formula	symmetry	case	functional	result
ZnS	No. 8	Ru replacing Zn (site 3 of 5), substituted fraction x = 1/15	PBEsol	cell length a 6.518 Å; lattice parameter b 3.782 Å; unit-cell parameter c 15.70 Å; average nearest-neighbor distance at the 4-coordinate dopant site 2.293 Å; change in cell volume per atom -0.128 %
Ti3Cu3S8	No. 166	-	HSE06	density of states N(E) averaged over approximately E_F ± 0.4 eV 0.254 states/eV per atom
LaRuGe(100) slab	No. 129	4.3 Å thick film	r2SCAN	specific surface energy 1.2 J/m2
TaRu6Al5	No. 65	-	r2SCAN	density of states N(E) averaged over approximately E_F ± 0.4 eV 0.597 states/eV per atom